First-principles data

formula & functional & remark & result \\
\hline
a single Co adatom on Cu(100) with Si in a quarter of its top layer & RPBE & not checked against measurements; the adatom is metastable, as it's lower once it enters or rearranges the surface; the added element's arrangement is assumed & adatom migration barrier for hopping in the most favorable direction 1.078 eV; Ea for exchange with a surface atom 0.045 eV \\
single Cu adatom on Si-substituted Ru(0001) (Si in 1/4 of the top layer) & DFT (PBEsol) & not checked against measurements; the added element's arrangement is assumed & adatom migration barrier for hopping in the most favorable direction 0.197 eV \\